crystal  symmetry  case  method  result
PtCaAs  P-6m2, No. 187  on the lattice of LaPtAs  HSEsol  average DOS within approximately ±0.2 eV of the Fermi level 0.391 states/eV per atom; avg. Fermi velocity vF 6.880 10⁵ m/s
CrCoCu2O4  C2/m, No. 12  +1.2% biaxial strain in the (001) plane  GGA-PBEsol  net spin moment 0.00 μ_B/atom